Calculated properties

We ran DFT (r2SCAN) on rhombohedral CoSi64 in R-3m and found that its total magnetic moment per atom is 0.02 μB/atom.
We ran r²SCAN+U on tetragonal FeClF in P4_2/mmc and found that its total magnetic moment per atom is 0.00 μB/atom.